Simulation summary

| Crystal | System | Theory | Remark | Result |
|---|---|---|---|---|
| Ga–O hydrolysis (cluster: Ga(OH)2(H2O)-OGa(OH)2(H2O), model for: Ga2O3, reagent and solvent: water) | 3 further explicit waters, in pure water, hydrolysis | LC-ωPBE-D3(BJ)/SMD//B3LYP-D4 | this method missed its lab check; includes the metal's uptake of water; the metal may hold too few waters; forms with a further bridge, which can be much lower, were left out | reactant-complex free energy at 25 °C, referenced to the free reactants -5.1 kJ mol⁻¹; relative Gibbs free energy of the Ga–O cleavage TS at 25 °C (separated reactants = 0) 30.1 kJ mol⁻¹; ΔG_PC relative to isolated reactants (T = 25 °C) 3.1 kJ mol⁻¹ |
| aqueous TiF3-OTi(OH)3 + HF2⁻ reaction (Ti–O cleavage, TiO2 cluster model) | 3 further explicit waters, etchant at 1 mol/L, a path on which the metal first binds the new group | ωB97M-V/C-PCM//B3LYP-D4 | this method missed its lab check; includes the metal's uptake of water; the metal may hold too few waters; forms with a further bridge, which can be much lower, were left out | reactant-complex free energy at 25 °C, referenced to the free reactants -42.9 kJ mol⁻¹; Gibbs free energy difference ΔG at 25 °C of transition state 1 (Ti-F formation accompanied by H transfer) with respect to the sum of the isolated reactants -15.8 kJ mol⁻¹; Gibbs free energy at 25 °C of intermediate Int1 (after the metal binds a new ligand other than water, before bond cleavage) referenced to the infinitely separated reactants -47.5 kJ mol⁻¹; G(TS2) − G(separated reactants) for the Ti–F bond-forming and H-transfer step at 25 °C -43.3 kJ mol⁻¹; G(INT2) − G(separated reactants) at 25 °C (bond intact, new non-aqua ligand on the metal) -78.4 kJ mol⁻¹; G_rel of the 3rd TS (H transfer, T = 25 °C, zero at separated reactants) -71.1 kJ mol⁻¹ |
| aqueous cleavage of the Sn-O bond of Sn(OH)3-OSn(OH)2CH3 (a cluster model of a tin-oxo resist) by H2O2 (keeping its O-O bond) | 3 further explicit waters, etchant at 1 mol/L, a path on which the metal first binds the new group | ωB97M-V/SMD//B3LYP-D4 | this method missed its lab check; includes the metal's uptake of water; the metal may hold too few waters; forms with a further bridge, which can be much lower, were left out | reactant-complex free energy at 25 °C, referenced to the free reactants -38.3 kJ mol⁻¹; ΔG‡(TS1) vs. separated reactants (Sn–O formation, 25 °C) -5.7 kJ mol⁻¹; Gibbs free energy at 25 °C of intermediate Int1 (after the metal binds a new ligand other than water, before bond cleavage) referenced to the infinitely separated reactants -38.3 kJ mol⁻¹; TS2 free energy vs. free reactants (2 H transfers, 25 °C) -23.1 kJ mol⁻¹; G(INT2) − G(separated reactants) at 25 °C (bond intact, new non-aqua ligand on the metal) -32.6 kJ mol⁻¹; ΔG_PC relative to isolated reactants (T = 25 °C) 16.0 kJ mol⁻¹ |
| wet-chemical oxidation of the silicon–germanium bond in Si(GeH3)2(OH)–GeH3 (SiGe cluster model) by aqueous peracetic acid | 3 further explicit waters, etchant at 1 mol/L, multistep oxidation | ωB97M-V/SMD//B3LYP-D4 | this method missed its lab check | reactant-complex free energy at 25 °C, referenced to the free reactants 18.7 kJ mol⁻¹; G(TS1) − ΣG(isolated reactants) at 25 °C (Si–O bond formation and 2 H transfers) 81.9 kJ mol⁻¹; ΔG_IM relative to the sum of the isolated reactants (adduct intermediate, T = 25 °C) 75.7 kJ mol⁻¹; Gibbs free energy of TS2 (Ge–O bond formation, Si–Ge and O–O bond cleavage) relative to the separated reactants at 25 °C 87.9 kJ mol⁻¹; ΔG_PC relative to isolated reactants (T = 25 °C) -435.3 kJ mol⁻¹ |
| acid attack by H3O⁺ on the H-rich nitride or polysilazane model cluster SiH(NH2)2-NHSiH3 in water with hydrolysis of the Si–N bond | 3 further explicit waters, etchant at 1 mol/L, associative path | r2SCAN-D4/SMD//B3LYP-D4 | this method missed its lab check | reactant-complex free energy at 25 °C, referenced to the free reactants -15.4 kJ mol⁻¹; ΔG‡(TS1) vs. separated reactants (Si–O formation, 25 °C) -0.9 kJ mol⁻¹; relative free energy ΔG of the adduct IM1 at 25 °C (separated reactants taken as zero) -27.6 kJ mol⁻¹; relative Gibbs energy of the adduct INT2 (25 °C, separated reactants as zero) -10.4 kJ mol⁻¹; Gibbs free energy of the third intermediate (adduct) relative to the separated reactants at 25 °C -75.0 kJ mol⁻¹; Gibbs energy of the Si–O bond-forming transition state TS4 referenced to infinitely separated reactants at 25 °C -33.7 kJ mol⁻¹ |
| Si–O bond cleavage in Si(NH2)(OH)2-OSiH3 (silicon oxynitride cluster model) by H2O in aqueous solution | 3 further explicit waters, in pure water, associative path | r2SCAN-D4/SMD//B3LYP-D4 | this method missed its lab check | reactant-complex free energy at 25 °C, referenced to the free reactants 1.7 kJ mol⁻¹; G(TS1) − ΣG(isolated reactants) at 25 °C (Si–O bond formation and 2 H transfers) 38.1 kJ mol⁻¹; ΔG_IM relative to the sum of the isolated reactants (adduct intermediate, T = 25 °C) -16.7 kJ mol⁻¹; Gibbs energy of the Si–O cleavage transition state (TS2) at 25 °C measured from the reactants at infinite separation 44.1 kJ mol⁻¹; ΔG_PC relative to isolated reactants (T = 25 °C) 3.3 kJ mol⁻¹ |
| Si-N cleavage reaction in the SiN_x wet etch by aqueous H3PO4 (model cluster Si(OH)2F-NHSiH3) | 3 further explicit waters, etchant at 1 mol/L, associative path | PBE0-D3(BJ)/SMD//B3LYP-D4 | this method missed its lab check | reactant-complex free energy at 25 °C, referenced to the free reactants 8.8 kJ mol⁻¹; ΔG‡(TS1) vs. separated reactants (Si–O formation, 25 °C) 30.2 kJ mol⁻¹; relative free energy ΔG of the adduct IM1 at 25 °C (separated reactants taken as zero) 17.3 kJ mol⁻¹; free energy of the hydrogen-transfer transition state TS2 with respect to the isolated reactants at 25 °C 25.1 kJ mol⁻¹; relative Gibbs energy of the adduct INT2 (25 °C, separated reactants as zero) -1.6 kJ mol⁻¹; Gibbs free energy of TS3 (Si-N bond cleavage) relative to the separated reactants at 25 °C 18.9 kJ mol⁻¹ |
| aqueous-phase acid hydrolysis by H3O⁺ of the Si–O linkage in aluminum silicate modeled as the cluster Si(OH)3-OAl(OH)2(H2O) | 3 further explicit waters, etchant at 1 mol/L, associative path | ωB97M-V/SMD//B3LYP-D4 | this method missed its lab check; includes the metal's uptake of water; the metal may hold too few waters; forms with a further bridge, which can be much lower, were left out | reactant-complex free energy at 25 °C, referenced to the free reactants -13.6 kJ mol⁻¹; relative free energy ΔG of the adduct IM1 at 25 °C (separated reactants taken as zero) 50.5 kJ mol⁻¹; free energy of the hydrogen-transfer transition state TS2 with respect to the isolated reactants at 25 °C 63.0 kJ mol⁻¹; relative Gibbs energy of the adduct INT2 (25 °C, separated reactants as zero) 52.6 kJ mol⁻¹; Gibbs free energy of TS3 (Si-O bond cleavage) relative to the separated reactants at 25 °C 53.9 kJ mol⁻¹; ΔG_PC relative to isolated reactants (T = 25 °C) 9.4 kJ mol⁻¹ |
| Ge(SiH3)(OH)2-SiH3 + HO2⁻ reaction in aqueous solution (Ge–Si bond oxidation, SiGe cluster model) | 2 further explicit waters, etchant at 1 mol/L, multistep oxidation | LC-ωPBE-D3(BJ)/SMD//B3LYP-D4 | this method missed its lab check | reactant-complex free energy at 25 °C, referenced to the free reactants 23.6 kJ mol⁻¹; ΔG‡(TS1) vs. separated reactants (Ge–O formation, 25 °C) 28.6 kJ mol⁻¹; relative free energy ΔG of the adduct IM1 at 25 °C (separated reactants taken as zero) 26.2 kJ mol⁻¹; Gibbs energy of the second transition state relative to the separated reactants (Si-O forms and Ge-O breaks, 25 °C) 41.8 kJ/mol; Gibbs energy of the second intermediate relative to the separated reactants (with the bond whole, 25 °C) 19.5 kJ/mol; Gibbs free energy of TS3 (Ge-Si bond cleavage) relative to the separated reactants at 25 °C 51.3 kJ mol⁻¹ |
| Si-Si scission by HF(aq) (Si model cluster: SiH(OH)2-SiH3) | 3 further explicit waters, etchant at 1 mol/L, associative path | ωB97M-V/C-PCM//B3LYP-D4 | this method missed its lab check | reactant-complex free energy at 25 °C, referenced to the free reactants 21.6 kJ mol⁻¹; Gibbs free energy difference ΔG at 25 °C of transition state 1 (Si-F formation accompanied by H transfer) with respect to the sum of the isolated reactants 57.9 kJ mol⁻¹; ΔG_IM relative to the sum of the isolated reactants (adduct intermediate, T = 25 °C) 52.8 kJ mol⁻¹; Gibbs free energy of TS2 (Si–Si cleavage with 3 H transfers) relative to the separated reactants at 25 °C 75.6 kJ mol⁻¹; ΔG_PC relative to isolated reactants (T = 25 °C) -117.9 kJ mol⁻¹ |
| breaking of the Ge-O bond in a cluster model of GeO2, GeF3-OGe(OH)3, on reaction with F⁻ in the aqueous phase | 3 further explicit waters, etchant at 1 mol/L, associative path | ωB97M-V/C-PCM//B3LYP-D4 | this method missed its lab check | reactant-complex free energy at 25 °C, referenced to the free reactants 9.8 kJ mol⁻¹; relative free energy ΔG of the adduct IM1 at 25 °C (separated reactants taken as zero) -78.0 kJ mol⁻¹; ΔG(separated reactants → transition state 2) for forming the Ge–O bond at 25 °C -79.0 kJ mol⁻¹; relative Gibbs energy of the adduct INT2 (25 °C, separated reactants as zero) -102.4 kJ mol⁻¹; Gibbs free energy of TS3 (3 H transfers) relative to the separated reactants at 25 °C -61.0 kJ mol⁻¹; Gibbs free energy of the third intermediate (adduct) relative to the separated reactants at 25 °C -87.9 kJ mol⁻¹ |
| aqueous cleavage of the Si-N bond of SiCl(OH)2-NHSiH3 (a cluster model of nitride with leftover Cl) by acid hydrolysis with H3O⁺ | 3 further explicit waters, etchant at 1 mol/L, associative path | PBE0-D3(BJ)/SMD//B3LYP-D4 | this method missed its lab check | reactant-complex free energy at 25 °C, referenced to the free reactants 27.6 kJ mol⁻¹; ΔG‡(TS1) vs. separated reactants (Si–O formation, 25 °C) 57.7 kJ mol⁻¹; relative free energy ΔG of the adduct IM1 at 25 °C (separated reactants taken as zero) 34.9 kJ mol⁻¹; free energy of the hydrogen-transfer transition state TS2 with respect to the isolated reactants at 25 °C 36.6 kJ mol⁻¹; relative Gibbs energy of the adduct INT2 (25 °C, separated reactants as zero) 10.1 kJ mol⁻¹; Gibbs free energy of TS3 (Si-N bond cleavage) relative to the separated reactants at 25 °C 41.2 kJ mol⁻¹ |
| reaction of H3PO4 with Si(CH3)(NH2)2–NHSiH3 (model compound for SiCN) that cleaves the Si–N linkage in aqueous solution | 3 further explicit waters, etchant at 1 mol/L, associative path | PBE0-D3(BJ)/SMD//B3LYP-D4 | this method missed its lab check | reactant-complex free energy at 25 °C, referenced to the free reactants -27.1 kJ mol⁻¹; ΔG‡(TS1) vs. separated reactants (Si–O formation, 25 °C) 5.3 kJ mol⁻¹; relative free energy ΔG of the adduct IM1 at 25 °C (separated reactants taken as zero) -35.7 kJ mol⁻¹; TS2 free energy vs. free reactants (2 H transfers, 25 °C) -33.1 kJ mol⁻¹; relative Gibbs energy of the adduct INT2 (25 °C, separated reactants as zero) -66.8 kJ mol⁻¹; Gibbs free energy of TS3 (2 H transfers) relative to the separated reactants at 25 °C -18.0 kJ mol⁻¹ |
| aqueous cleavage of the Si-O bond of Si(OSi(OH)3)2F-OSi(OH)3 (a cluster model of SiO2) by water (helped by H3PO4) | 3 further explicit waters, etchant at 1 mol/L, associative path | LC-ωPBE-D3(BJ)/SMD//B3LYP-D4 | this method missed its lab check | reactant-complex free energy at 25 °C, referenced to the free reactants 6.5 kJ mol⁻¹; relative free energy ΔG of the adduct IM1 at 25 °C (separated reactants taken as zero) 51.1 kJ mol⁻¹; relative Gibbs energy of the adduct INT2 (25 °C, separated reactants as zero) 64.5 kJ mol⁻¹; Gibbs free energy of the third intermediate (adduct) relative to the separated reactants at 25 °C 58.3 kJ mol⁻¹; ΔG(isolated reactants → Si–O cleavage TS4) at 25 °C 59.6 kJ mol⁻¹; ΔG_PC relative to isolated reactants (T = 25 °C) 39.3 kJ mol⁻¹ |
| the aqueous cleavage of the Si-Si bond of SiH(GeH3)2-SiH3 (a cluster model of SiGe) by F⁻ | 3 further explicit waters, etchant at 1 mol/L, associative path | r2SCAN-D4/SMD//B3LYP-D4 | this method missed its lab check | reactant-complex free energy at 25 °C, referenced to the free reactants 36.7 kJ mol⁻¹; relative free energy ΔG of the adduct IM1 at 25 °C (separated reactants taken as zero) 50.0 kJ mol⁻¹; free energy of intermediate 2, with the bond cleaved and a new group on the centre, relative to the isolated reactants at 25 °C 109.2 kJ mol⁻¹; free energy of the third transition state (Si–O bond forming, hydrogen transfer) with respect to the isolated reactants at 25 °C 112.6 kJ mol⁻¹; ΔG_PC relative to isolated reactants (T = 25 °C) -14.3 kJ mol⁻¹ |
| the aqueous cleavage of the Si-H bond of SiH3-H by HF2⁻ | 3 further explicit waters, etchant at 1 mol/L, associative path | PBE0-D3(BJ)/SMD//B3LYP-D4 | this method missed its lab check | reactant-complex free energy at 25 °C, referenced to the free reactants 24.9 kJ mol⁻¹; G(TS1) − ΣG(isolated reactants) at 25 °C (Si–F bond formation and 2 H transfers) 70.2 kJ mol⁻¹; ΔG_IM relative to the sum of the isolated reactants (adduct intermediate, T = 25 °C) 63.4 kJ mol⁻¹; relative Gibbs energy of TS2 (Si-H cleavage and H transfer, 25 °C, separated reactants = 0) 65.7 kJ mol⁻¹; ΔG_PC relative to isolated reactants (T = 25 °C) -48.8 kJ mol⁻¹ |
| aqueous cleavage of the Si-N bond of Si(NHSiH3)2F-NHSiH3 (a cluster model of silicon nitride) by water (helped by NH4⁺) | 3 further explicit waters, etchant at 1 mol/L, associative path | PBE0-D3(BJ)/SMD//B3LYP-D4 | this method missed its lab check | reactant-complex free energy at 25 °C, referenced to the free reactants 25.9 kJ mol⁻¹; ΔG‡(TS1) vs. separated reactants (Si–O formation, 25 °C) 59.2 kJ mol⁻¹; relative free energy ΔG of the adduct IM1 at 25 °C (separated reactants taken as zero) 46.5 kJ mol⁻¹; relative Gibbs energy of the adduct INT2 (25 °C, separated reactants as zero) 70.2 kJ mol⁻¹; Gibbs free energy of the third intermediate (adduct) relative to the separated reactants at 25 °C 69.2 kJ mol⁻¹; ΔG(INT4) vs. separated reactants (adduct, 25 °C) 19.9 kJ mol⁻¹ |
| reaction in water in which HF, acting with H3PO4, cleaves the Si–O bond of a Si(OSiH3)2(OH)-OSiH3 cluster used to model SiO2 | 3 further explicit waters, etchant at 1 mol/L, its parts already together, associative path | LC-ωPBE-D3(BJ)/SMD//B3LYP-D4 | this method missed its lab check | reactant-complex free energy at 25 °C, referenced to the free reactants 32.4 kJ mol⁻¹; ΔG‡(TS1) vs. separated reactants (Si–F formation, 25 °C) 66.2 kJ mol⁻¹; relative free energy ΔG of the adduct IM1 at 25 °C (separated reactants taken as zero) 44.7 kJ mol⁻¹; relative Gibbs energy of the adduct INT2 (25 °C, separated reactants as zero) 37.9 kJ mol⁻¹; Gibbs free energy of TS3 (Si-O bond cleavage) relative to the separated reactants at 25 °C 43.8 kJ mol⁻¹; ΔG_PC relative to isolated reactants (T = 25 °C) 22.2 kJ mol⁻¹ |
| hydrolytic cleavage of Si–H by liquid water in the Si(GeH3)2F–H cluster representing SiGe | 3 further explicit waters, in pure water, associative path | LC-ωPBE-D3(BJ)/SMD//B3LYP-D4 | this method missed its lab check | reactant-complex free energy at 25 °C, referenced to the free reactants 17.6 kJ mol⁻¹; ΔG_IM relative to the sum of the isolated reactants (adduct intermediate, T = 25 °C) 67.2 kJ mol⁻¹; relative Gibbs energy of TS2 (Si-H cleavage and H transfer, 25 °C, separated reactants = 0) 77.7 kJ mol⁻¹; ΔG_PC relative to isolated reactants (T = 25 °C) -62.9 kJ mol⁻¹ |
| NH3-assisted hydrolysis of the Si–O bond in the SiO2 cluster model Si(OSiH3)2(OH)-OSiH3 in aqueous solution | 3 further explicit waters, etchant at 1 mol/L, associative path | PBE0-D3(BJ)/SMD//B3LYP-D4 | this method missed its lab check | reactant-complex free energy at 25 °C, referenced to the free reactants 8.3 kJ mol⁻¹; Gibbs free energy difference ΔG at 25 °C of transition state 1 (Si-O formation accompanied by H transfer) with respect to the sum of the isolated reactants 57.1 kJ mol⁻¹; ΔG_IM relative to the sum of the isolated reactants (adduct intermediate, T = 25 °C) 33.7 kJ mol⁻¹; Gibbs energy of the Si–O cleavage transition state (TS2) at 25 °C measured from the reactants at infinite separation 54.6 kJ mol⁻¹; ΔG_PC relative to isolated reactants (T = 25 °C) 11.8 kJ mol⁻¹ |
| aqueous cleavage of the Si-O bond of SiF-O at a corner of the cube Si8O12, whose other corners bear H (a cluster model of SiO2) by water | 3 further explicit waters, in pure water, associative path | PBE0-D3(BJ)/SMD//B3LYP-D4 | this method missed its lab check | reactant-complex free energy at 25 °C, referenced to the free reactants 23.2 kJ mol⁻¹; ΔG‡(TS1) vs. separated reactants (Si–O formation, 25 °C) 54.9 kJ mol⁻¹; relative free energy ΔG of the adduct IM1 at 25 °C (separated reactants taken as zero) 26.7 kJ mol⁻¹; relative Gibbs energy of the adduct INT2 (25 °C, separated reactants as zero) 37.1 kJ mol⁻¹; G(TS3, Si-O breaking + H transfer) − G(separated reactants) at 25 °C 64.3 kJ mol⁻¹; ΔG_PC relative to isolated reactants (T = 25 °C) 12.0 kJ mol⁻¹ |
| aqueous Si(GeH3)2(OH)-GeH3 + OH⁻ reaction (Si–Ge cleavage, SiGe cluster model) | 3 further explicit waters, etchant at 1 mol/L, associative path | PBE0-D3(BJ)/SMD//B3LYP-D4 | this method missed its lab check | reactant-complex free energy at 25 °C, referenced to the free reactants -18.3 kJ mol⁻¹; ΔG‡(TS1) vs. separated reactants (Si–O formation, 25 °C) 47.2 kJ mol⁻¹; relative free energy ΔG of the adduct IM1 at 25 °C (separated reactants taken as zero) 16.7 kJ mol⁻¹; Gibbs energy of the Si–Ge cleavage transition state (TS2) at 25 °C measured from the reactants at infinite separation 24.6 kJ mol⁻¹; free energy of intermediate 2, with the bond cleaved and a new group on the centre, relative to the isolated reactants at 25 °C -11.7 kJ mol⁻¹; G_rel of the 3rd TS (H transfer, T = 25 °C, zero at separated reactants) -3.1 kJ mol⁻¹ |
| aqueous Si(OH)3-OSi(OH)3 + H2PO4⁻ reaction (Si–O cleavage, SiO2 cluster model) | 3 further explicit waters, etchant at 1 mol/L, associative path | ωB97M-V/C-PCM//B3LYP-D4 | this method missed its lab check | reactant-complex free energy at 25 °C, referenced to the free reactants -21.4 kJ mol⁻¹; ΔG‡(TS1) vs. separated reactants (Si–O formation, 25 °C) 35.6 kJ mol⁻¹; ΔG_IM relative to the sum of the isolated reactants (adduct intermediate, T = 25 °C) 18.4 kJ mol⁻¹; ΔG‡ of the second TS (Si–O scission with H transfer, 25 °C) measured from the separated reactants 46.5 kJ mol⁻¹; ΔG_PC relative to isolated reactants (T = 25 °C) -12.1 kJ mol⁻¹ |
| reaction of HF with GeCl3–OGeH3 (model compound for GeO2) that cleaves the Ge–O linkage in aqueous solution | 3 further explicit waters, etchant at 1 mol/L, associative path | ωB97M-V/SMD//B3LYP-D4 | this method missed its lab check | reactant-complex free energy at 25 °C, referenced to the free reactants 34.1 kJ mol⁻¹; G(TS1) − ΣG(isolated reactants) at 25 °C (Ge–F bond formation and 2 H transfers) 40.3 kJ mol⁻¹; relative free energy ΔG of the adduct IM1 at 25 °C (separated reactants taken as zero) 18.7 kJ mol⁻¹; G(TS2) − G(separated reactants) for the Ge–O bond-forming and H-transfer step at 25 °C 40.0 kJ mol⁻¹; relative Gibbs energy of the adduct INT2 (25 °C, separated reactants as zero) 2.3 kJ mol⁻¹; G(TS3, Ge-O breaking + H transfer) − G(separated reactants) at 25 °C 42.9 kJ mol⁻¹ |
| aqueous cleavage of the Si-O bond of Si(CH3)-O at a corner of the cage Si4O6, whose other corners bear H (a cluster model of a low-k organosilicate) by HF | 3 further explicit waters, etchant at 1 mol/L, associative path | ωB97M-V/C-PCM//B3LYP-D4 | this method missed its lab check | reactant-complex free energy at 25 °C, referenced to the free reactants 37.5 kJ mol⁻¹; Gibbs free energy difference ΔG at 25 °C of transition state 1 (Si-F formation accompanied by H transfer) with respect to the sum of the isolated reactants 64.2 kJ mol⁻¹; ΔG_IM relative to the sum of the isolated reactants (adduct intermediate, T = 25 °C) 66.6 kJ mol⁻¹; ΔG_PC relative to isolated reactants (T = 25 °C) -46.2 kJ mol⁻¹ |
| the aqueous oxidation of the Ge-Ge bond of Ge(GeH3)(OH)2-GeH3 (a cluster model of germanium) by ClO⁻ | 3 further explicit waters, etchant at 1 mol/L, multistep oxidation | ωB97M-V/SMD//B3LYP-D4 | this method missed its lab check | reactant-complex free energy at 25 °C, referenced to the free reactants 22.4 kJ mol⁻¹; ΔG‡(TS1) vs. separated reactants (Ge–O formation, 25 °C) 39.4 kJ mol⁻¹; ΔG_IM relative to the sum of the isolated reactants (adduct intermediate, T = 25 °C) 35.9 kJ mol⁻¹; Gibbs energy of the second transition state relative to the separated reactants (Ge-O forms, Ge-Ge breaks and O-Cl breaks, 25 °C) 85.4 kJ/mol; ΔG_PC relative to isolated reactants (T = 25 °C) -344.8 kJ mol⁻¹ |
| F⁻-mediated aqueous Si–N bond hydrolysis in the Si(OH)3-NHSiH3 cluster model of SiN_x | 3 further explicit waters, etchant at 1 mol/L, direct path with no adduct | PBE0-D3(BJ)/SMD//B3LYP-D4 | this method missed its lab check | reactant-complex free energy at 25 °C, referenced to the free reactants 4.9 kJ mol⁻¹; free-energy barrier from the separated reactants for Si–O bond formation and Si–N bond cleavage with hydrogen transfer at 25 °C 75.6 kJ mol⁻¹; ΔG_PC relative to isolated reactants (T = 25 °C) -19.6 kJ mol⁻¹ |
| the aqueous cleavage of the Si-O bond of Si(OH)3-OSiF3 (a cluster model of SiO2) by OH⁻ | 3 further explicit waters, etchant at 1 mol/L, associative path | ωB97M-V/C-PCM//B3LYP-D4 | this method missed its lab check | reactant-complex free energy at 25 °C, referenced to the free reactants -27.9 kJ mol⁻¹; G(TS1) − ΣG(isolated reactants) at 25 °C (Si–O bond formation and 2 H transfers) 18.7 kJ mol⁻¹; ΔG_IM relative to the sum of the isolated reactants (adduct intermediate, T = 25 °C) -28.2 kJ mol⁻¹; Gibbs energy of the Si–O cleavage transition state (TS2) at 25 °C measured from the reactants at infinite separation -16.1 kJ mol⁻¹; ΔG_PC relative to isolated reactants (T = 25 °C) -49.9 kJ mol⁻¹ |
| aqueous cleavage of the Si-O bond of Si(OH)-O at a bridgehead of the cage Si(OSiH2O)3SiH (a cluster model of SiO2) by F⁻ | 3 further explicit waters, etchant at 1 mol/L, associative path | PBE0-D3(BJ)/SMD//B3LYP-D4 | this method missed its lab check | reactant-complex free energy at 25 °C, referenced to the free reactants 18.1 kJ mol⁻¹; ΔG‡(TS1) vs. separated reactants (Si–F formation, 25 °C) 55.0 kJ mol⁻¹; ΔG_IM relative to the sum of the isolated reactants (adduct intermediate, T = 25 °C) 28.2 kJ mol⁻¹; Gibbs energy of the Si–O cleavage transition state (TS2) at 25 °C measured from the reactants at infinite separation 59.4 kJ mol⁻¹; ΔG_PC relative to isolated reactants (T = 25 °C) 17.5 kJ mol⁻¹ |
| hydrolytic cleavage of the Si–O bond in aqueous Si(CH3)3-OCH2CH3 | 3 further explicit waters, in pure water, direct path with no adduct | LC-ωPBE-D3(BJ)/SMD//B3LYP-D4 | this method missed its lab check | reactant-complex free energy at 25 °C, referenced to the free reactants 20.4 kJ mol⁻¹; activation free energy with respect to the isolated reactants at 25 °C (Si–O scission with new Si–O bond formation and 4 H transfers) 144.9 kJ mol⁻¹; ΔG_PC relative to isolated reactants (T = 25 °C) 13.2 kJ mol⁻¹ |
| Ge–Si hydrolysis (cluster: GeH(SiH3)F-SiH3, model for: SiGe, reagent and solvent: water) | 3 further explicit waters, in pure water, associative path | r2SCAN-D4/SMD//B3LYP-D4 | this method missed its lab check | reactant-complex free energy at 25 °C, referenced to the free reactants 17.7 kJ mol⁻¹; relative free energy ΔG of the adduct IM1 at 25 °C (separated reactants taken as zero) 13.9 kJ mol⁻¹; ΔG‡ of the second TS (Ge–Si scission with H transfer, 25 °C) measured from the separated reactants 150.4 kJ mol⁻¹; free energy of intermediate 2, with the bond cleaved and a new group on the centre, relative to the isolated reactants at 25 °C 147.2 kJ mol⁻¹; Gibbs free energy of TS3 (2 H transfers) relative to the separated reactants at 25 °C 138.3 kJ mol⁻¹; ΔG_PC relative to isolated reactants (T = 25 °C) -2.1 kJ mol⁻¹ |
| HF2⁻-induced silicon–oxygen bond cleavage in SiF3–OB(OH)3⁻ (a molecular model of borosilicate glass) in aqueous medium | 3 further explicit waters, etchant at 1 mol/L, associative path | r2SCAN-D4/SMD//B3LYP-D4 | this method missed its lab check; continuum solvation is poor at so high a charge | reactant-complex free energy at 25 °C, referenced to the free reactants 17.0 kJ mol⁻¹; ΔG‡(TS1) vs. separated reactants (Si–F formation, 25 °C) 22.6 kJ mol⁻¹; relative free energy ΔG of the adduct IM1 at 25 °C (separated reactants taken as zero) -16.2 kJ mol⁻¹; G(TS2) − G(separated reactants) for the Si–O bond-forming and H-transfer step at 25 °C 11.3 kJ mol⁻¹; relative Gibbs energy of the adduct INT2 (25 °C, separated reactants as zero) -12.4 kJ mol⁻¹; G_rel of the 3rd TS (H transfer, T = 25 °C, zero at separated reactants) -16.8 kJ mol⁻¹ |